AlInP₂ (P4̄m2, no. 115), Rh_Al by HSE06 hybrid DFT -> shortest Rh–P bond length, q = +2 2.27 angstrom, Rh displacement from the ideal lattice site, charge state +2 0.00 angstrom, shortest Rh–P bond length, q = +1 2.30 angstrom, Rh displacement from the ideal lattice site, charge state +1 0.12 angstrom, shortest Rh–P bond length, q = 0 2.30 angstrom, Rh displacement from the ideal lattice site, charge state 0 0.30 angstrom